Computed values

Compound, Symmetry, Method, Result
Y2PtSi2, C2/m, DFT-r2SCAN, states at the Fermi level per eV per atom of its element (Y 4d) 0.75; states at the Fermi level per eV per atom of its element (Pt 5d) 0.26; states at the Fermi level per eV per atom of its element (Si 3p) 0.22
FeAl5, I4/mcm, DFT-r2SCAN, states at the Fermi level per eV per atom of its element (Fe 3d) 0.64; states at the Fermi level per eV per atom of its element (Al 3p) 0.20
Zr5Ga2Si, I4/mcm, DFT-r2SCAN, states at the Fermi level per eV per atom of its element (Zr 4d) 1.01; states at the Fermi level per eV per atom of its element (Ga 4s) 0.021; states at the Fermi level per eV per atom of its element (Ga 4p) 0.20; states at the Fermi level per eV per atom of its element (Si 3p) 0.11
Ag6ZnGa, P-1, DFT-r2SCAN, states at the Fermi level per eV per atom of its element (Ag 4d) 0.052; states at the Fermi level per eV per atom of its element (Zn 3d) 0.006; states at the Fermi level per eV per atom of its element (Ga 4s) 0.10; states at the Fermi level per eV per atom of its element (Ga 4p) 0.65
ScHfPt4In2, P-6m2, DFT-r2SCAN, states at the Fermi level per eV per atom of its element (Sc 3d) 0.69; states at the Fermi level per eV per atom of its element (Hf 5d) 0.82; states at the Fermi level per eV per atom of its element (Pt 5d) 0.23; states at the Fermi level per eV per atom of its element (In 5s) 0.037; states at the Fermi level per eV per atom of its element (In 5p) 0.64
VRh4Zn3, Pmmm, DFT-r2SCAN, states at the Fermi level per eV per atom of its element (V 3d) 1.03; states at the Fermi level per eV per atom of its element (Rh 4d) 0.52; states at the Fermi level per eV per atom of its element (Zn 3d) 0.015
Rb2AcTa2O7, I4/mmm, DFT-r2SCAN, states at the Fermi level per eV per atom of its element (Ac 6d) 0.039; states at the Fermi level per eV per atom of its element (Ac 5f) 0.029; states at the Fermi level per eV per atom of its element (Ta 5d) 0.41; states at the Fermi level per eV per atom of its element (O 2p) 0.022
MgPt3Si2, C2/m, DFT-r2SCAN, states at the Fermi level per eV per atom of its element (Pt 5d) 0.21; states at the Fermi level per eV per atom of its element (Si 3p) 0.33
LaIrPdSb2, P4/nmm, DFT-r2SCAN, states at the Fermi level per eV per atom of its element (La 5d) 0.44; states at the Fermi level per eV per atom of its element (La 4f) 0.11; states at the Fermi level per eV per atom of its element (Ir 5d) 0.29; states at the Fermi level per eV per atom of its element (Pd 4d) 0.23; states at the Fermi level per eV per atom of its element (Sb 5s) 0.038; states at the Fermi level per eV per atom of its element (Sb 5p) 0.28
Pt2ZnIn2, P-3m1, DFT-r2SCAN, states at the Fermi level per eV per atom of its element (Pt 5d) 0.20; states at the Fermi level per eV per atom of its element (Zn 3d) 0.010; states at the Fermi level per eV per atom of its element (In 5s) 0.059; states at the Fermi level per eV per atom of its element (In 5p) 0.29
Ca2Zn5Sn, Cmcm, DFT-r2SCAN, states at the Fermi level per eV per atom of its element (Ca 3d) 0.61; states at the Fermi level per eV per atom of its element (Zn 3d) 0.008; states at the Fermi level per eV per atom of its element (Sn 5s) 0.020; states at the Fermi level per eV per atom of its element (Sn 5p) 0.68
La4CoNi, P21/m, DFT-r2SCAN, states at the Fermi level per eV per atom of its element (La 5d) 0.83; states at the Fermi level per eV per atom of its element (La 4f) 0.086; states at the Fermi level per eV per atom of its element (Co 3d) 0.33; states at the Fermi level per eV per atom of its element (Ni 3d) 0.25
Ni2VSe4, C2/m, DFT-r2SCAN, states at the Fermi level per eV per atom of its element (Ni 3d) 0.33; states at the Fermi level per eV per atom of its element (V 3d) 0.33; states at the Fermi level per eV per atom of its element (Se 4p) 0.34
Ag2CuGaF6, P2_1/c, DFT-r2SCAN, states at the Fermi level per eV per atom of its element (Ag 4d) 0.001; states at the Fermi level per eV per atom of its element (Cu 3d) 1.98; states at the Fermi level per eV per atom of its element (Ga 4s) 0.023; states at the Fermi level per eV per atom of its element (Ga 4p) 0.011; states at the Fermi level per eV per atom of its element (F 2p) 0.029
Ba3Ni2Sb4, C2/m, r2SCAN+rVV10, states at the Fermi level per eV per atom of its element (Ba 5d) 0.31; states at the Fermi level per eV per atom of its element (Ni 3d) 0.71; states at the Fermi level per eV per atom of its element (Sb 5s) 0.019; states at the Fermi level per eV per atom of its element (Sb 5p) 0.46
Sc2Fe2Ge2C, C2/m, DFT-r2SCAN, states at the Fermi level per eV per atom of its element (Sc 3d) 0.42; states at the Fermi level per eV per atom of its element (Fe 3d) 0.44; states at the Fermi level per eV per atom of its element (Ge 4s) 0.012; states at the Fermi level per eV per atom of its element (Ge 4p) 0.23; states at the Fermi level per eV per atom of its element (C 2p) 0.12
Ba3SrPt, C2/m, r2SCAN+rVV10, states at the Fermi level per eV per atom of its element (Ba 5d) 0.63; states at the Fermi level per eV per atom of its element (Sr 4d) 0.49; states at the Fermi level per eV per atom of its element (Pt 5d) 0.033
Pd5Se4, P21/c, DFT-r2SCAN, states at the Fermi level per eV per atom of its element (Pd 4d) 0.33; states at the Fermi level per eV per atom of its element (Se 4p) 0.36
La4Pt2O, I4/mmm, DFT-r2SCAN, states at the Fermi level per eV per atom of its element (La 5d) 0.85; states at the Fermi level per eV per atom of its element (La 4f) 0.067; states at the Fermi level per eV per atom of its element (Pt 5d) 0.16; states at the Fermi level per eV per atom of its element (O 2p) 0.014
La2ZnGa, P4/mmm, DFT-r2SCAN, states at the Fermi level per eV per atom of its element (La 5d) 1.19; states at the Fermi level per eV per atom of its element (La 4f) 0.15; states at the Fermi level per eV per atom of its element (Zn 3d) 0.018; states at the Fermi level per eV per atom of its element (Ga 4s) 0.049; states at the Fermi level per eV per atom of its element (Ga 4p) 0.60
Sc4NiGe8, Pmm2, DFT-r2SCAN, states at the Fermi level per eV per atom of its element (Sc 3d) 0.39; states at the Fermi level per eV per atom of its element (Ni 3d) 0.29; states at the Fermi level per eV per atom of its element (Ge 4s) 0.024; states at the Fermi level per eV per atom of its element (Ge 4p) 0.18
ScTiAl4, F-43m, DFT-r2SCAN, states at the Fermi level per eV per atom of its element (Sc 3d) 0.61; states at the Fermi level per eV per atom of its element (Ti 3d) 1.12; states at the Fermi level per eV per atom of its element (Al 3p) 0.12
Zr3Be2B4, C2/m, DFT-r2SCAN, states at the Fermi level per eV per atom of its element (Zr 4d) 0.56; states at the Fermi level per eV per atom of its element (B 2p) 0.11
FePt15Zn4, P4/mmm, DFT-r2SCAN, states at the Fermi level per eV per atom of its element (Fe 3d) 0.44; states at the Fermi level per eV per atom of its element (Pt 5d) 0.84; states at the Fermi level per eV per atom of its element (Zn 3d) 0.018